With r2SCAN with HSE06 band edges + a polaron self-interaction correction, we obtain for Au replacing Mg in ordered Mg$_{0.125}$Zn$_{0.875}$Se in #216 (ordered alloy, under the most favorable growth conditions for the defect, Δμ_Au = 0 eV and Δμ_Mg = -2.68 eV relative to the elemental phases) (remark: not checked against measurements) a formation energy E$_{f}$ of the defect with charge 0 for a Fermi level at the top of the valence band of 1.08 eV.
Calculations on Pd on Ge's site in zinc-blende GeSi in F-43m (with the pure elements as reservoirs) with HSE06 hybrid DFT (remark: a hybrid suits this metal reservoir poorly; not checked against measurements) yield a formation energy E$_{f}$ of the defect with charge +1 for a Fermi level at the top of the valence band of 0.86 eV.
With r2SCAN with HSE06 band edges, we obtain for Ta replacing Al in ordered Ga$_{0.75}$Al$_{0.25}$P in #215 (ordered alloy, under the most favorable growth conditions for the defect, Δμ_Ta = -1.85 eV and Δμ_Al = -1.29 eV relative to the elemental phases) (remark: not checked against measurements) a formation energy E$_{f}$ of the defect with charge +2 for a Fermi level at the top of the valence band of 1.58 eV, a formation energy E$_{f}$ of the defect with charge +1 for a Fermi level at the top of the valence band of 2.06 eV, a formation energy E$_{f}$ of the defect with charge 0 for a Fermi level at the top of the valence band of 3.01 eV, a formation energy E$_{f}$ of the defect with charge -1 for a Fermi level at the top of the valence band of 5.23 eV and a formation energy (E$_{F}$ = E$_{g}$/2) of 3.01 eV.
With HSE06 hybrid DFT, we obtain for Rh replacing Nb in trigonal NbLiO$_{3}$ (atoms exchanged with reservoirs of the pure elements) (remark: a lower state may be missing; a hybrid suits this metal reservoir poorly; not checked against measurements) a formation energy E$_{f}$ of the defect with charge -3 for a Fermi level at the top of the valence band of 17.87 eV.
With r2SCAN with HSE06 band edges, we obtain for Ti in an interstitial position in luzonite Ga$_{0.75}$Al$_{0.25}$As (chemically ordered alloy, growth conditions giving the lowest formation energy, Δμ(Ti) = -1.32 eV with respect to elemental Ti) (remark: a lower state may be missing; an unsure finite-size correction; not checked against measurements) a formation energy E$_{f}$ of the defect with charge +4 for a Fermi level at the top of the valence band of 1.88 eV and a formation energy E$_{f}$ of the defect with charge +3 for a Fermi level at the top of the valence band of 1.66 eV.
Calculations on Sr replacing Dy in C-type Dy$_{2}$O$_{3}$ (Wyckoff site 8a, coordination number 6 with O ligands, mean distance 2.28 Å, optimal growth conditions for this dopant, elemental-referenced chemical potentials -4.89 eV (Sr) and -7.83 eV (Dy)) with r2SCAN with HSE06 band edges + a polaron self-interaction correction (remark: the guest's 4f shell is frozen; not checked against measurements) yield a formation energy E$_{f}$ of the defect with charge 0 for a Fermi level at the top of the valence band of 1.67 eV.
With r2SCAN with HSE06 band edges + a polaron self-interaction correction, we obtain for Pt replacing Hf in zircon-type HfSiO$_{4}$ (growth conditions chosen to minimise the dopant's formation energy, chemical potentials of 0 eV (Pt) and -9.45 eV (Hf) referenced to the elements) (remark: not checked against measurements) a formation energy E$_{f}$ of the defect with charge +1 for a Fermi level at the top of the valence band of 2.56 eV.
Calculations on P replacing Te in BiSbTe$_{3}$ in #10 (ordered alloy, site 2n, 1 × Sb + 2 × Bi at ⟨d⟩ = 3.04 Å, defect-favouring growth conditions, Δμ(P) = 0 eV and Δμ(Te) = -0.22 eV vs. the elements) with r2SCAN+rVV10 with HSE06 band edges + a hydrogenic model with r2SCAN's band mass (remark: an unsure finite-size correction; not checked against measurements) yield a formation energy E$_{f}$ of the defect with charge 0 for a Fermi level at the top of the valence band of 0.98 eV.
Calculations on Gd replacing Hf in CdI2-type HfS$_{2}$ (growth conditions chosen to minimise the dopant's formation energy, chemical potentials of -5.91 eV (Gd) and -5.1 eV (Hf) referenced to the elements) with r2SCAN+rVV10 with HSE06 band edges + a hydrogenic model with r2SCAN's band mass (remark: the guest's 4f shell is frozen; not checked against measurements) yield a formation energy E$_{f}$ of the defect with charge 0 for a Fermi level at the top of the valence band of 1.82 eV.
Calculations on interstitial Li in Al2SbAs in P-4m2 (an ordered alloy, in the growth that favours it most, with chemical potentials relative to the elements of -0.85 eV for Li) with r2SCAN+rVV10 with HSE06 band edges (remark: a lower state may be missing; not checked against measurements) yield a formation energy E$_{f}$ of the defect with charge +1 for a Fermi level at the top of the valence band of -0.44 eV and a formation energy (E$_{F}$ = E$_{g}$/2) of 0.22 eV.
With r2SCAN with HSE06 band edges, we obtain for Nb replacing In in InN (Δμ_Nb = -2.58 eV, Δμ_In = 0 eV, relative to the elemental phases) (remark: an unsure finite-size correction; not checked against measurements) a formation energy E$_{f}$ of the defect with charge +2 for a Fermi level at the top of the valence band of -2.68 eV and a formation energy (E$_{F}$ = E$_{g}$/2) of -2.00 eV.
Calculations on Ag on In's site in InAl3P4 in P-43m (an ordered alloy, in the growth that favours it most, with chemical potentials relative to the elements of 0 eV for Ag and -0.68 eV for In) with r2SCAN with HSE06 band edges + a polaron self-interaction correction (remark: not checked against measurements) yield a formation energy E$_{f}$ of the defect with charge -1 for a Fermi level at the top of the valence band of 2.93 eV and a formation energy (E$_{F}$ = E$_{g}$/2) of 1.73 eV.
Calculations on K in an interstitial position in cubic BAs in #216 (optimal growth conditions for doping, K at -1.74 eV on a chemical-potential scale where the pure element is 0) with r2SCAN with HSE06 band edges (remark: a lower state may be missing; not checked against measurements) yield a formation energy E$_{f}$ of the defect with charge +1 for a Fermi level at the top of the valence band of 10.12 eV and a formation energy (E$_{F}$ = E$_{g}$/2) of 11.03 eV.
With r2SCAN+rVV10 with HSE06 band edges, we obtain for Sc replacing As in As$_{2}$Se$_{3}$ in #12 (4i site, CN = 6 (Se), d$_{avg}$ = 2.68 Å, optimal growth limit for incorporation, with μ_Sc − μ_Sc(elemental) = -4.64 eV and μ_As − μ_As(elemental) = 0 eV) (remark: not checked against measurements) a formation energy E$_{f}$ of the defect with charge +2 for a Fermi level at the top of the valence band of 0.52 eV, a formation energy E$_{f}$ of the defect with charge 0 for a Fermi level at the top of the valence band of 0.06 eV and a formation energy (E$_{F}$ = E$_{g}$/2) of 0.06 eV.
Calculations on K replacing Zn in ordered Mg$_{0.5}$Zn$_{0.5}$Se in #115 (ordered alloy, under the most favorable growth conditions for the defect, Δμ_K = -2.2 eV and Δμ_Zn = -1.53 eV relative to the elemental phases) with r2SCAN+rVV10 with HSE06 band edges + a polaron self-interaction correction (remark: not converged with the cell's size; not checked against measurements) yield a formation energy E$_{f}$ of the defect with charge 0 for a Fermi level at the top of the valence band of 2.03 eV.
With r2SCAN with HSE06 band edges, we obtain for Ru on In's site in InAl3As4 in P-43m (an ordered alloy, in the growth that favours it most, with chemical potentials relative to the elements of -0.6 eV for Ru and -0.41 eV for In) (remark: an unsure finite-size correction; not checked against measurements) a formation energy E$_{f}$ of the defect with charge -3 for a Fermi level at the top of the valence band of 9.05 eV.